First-principles data

1. Cd3ZnS2Se2 (Cmm2): DFT (r2SCAN) lattice parameter a 8.290 Å, lattice parameter b 8.352 Å, c-axis length 5.880 Å
2. Cl₂FrK (R3̄m, #166), substitutional Rb on the K site, 1 in 7: PET-MAD-S 1.6 (machine-learned potential) ΔE_sub -0.01 eV
3. rubidium nickel oxide Rb3NiO2 (P4_2/mnm, #136), (100) surface plane, film 9.3 angstroms in thickness: hybrid DFT (HSE06) valence band maximum below the vacuum level 2.04 eV
4. La-Zn compound LaZn4 (Cmcm, #63), V_La^0 center, 30 atoms/cell: DFT (r2SCAN) density of states within about 0.4 eV of the Fermi energy 0.567 states/eV per atom
5. Hf-Au-Cu-Zn compound HfAuCuZn (F-43m, #216), (110) surface plane, film 6.7 angstroms in thickness: MVS electron work function 4.28 eV
6. Ti-Mo-Ni-Al compound TiMoNi2Al4 (Pmm2, #25), W_Mo center, sublattice concentration 1/4: r2SCAN+rVV10 density of states within about 0.4 eV of the Fermi energy 0.619 states/eV per atom
7. RuInO4 (P2/c), (001) surface, 7.8 Å film: hybrid DFT (HSE06) (remark: not the ground state) calculated VBM–CBM gap 1.75 eV
8. Ba3WO6 (C2/m): DFT (PBEsol) incompressibility 100 GPa